Simulation summary

Crystal & Case & expt. & Method & Calculated band-gap energy [eV] \\
\hline
MgO & uniaxially strained by +1% along [111] & unstrained MgO (Fm-3m): band gap 7.83 eV & DFT-LDA & 4.61 \\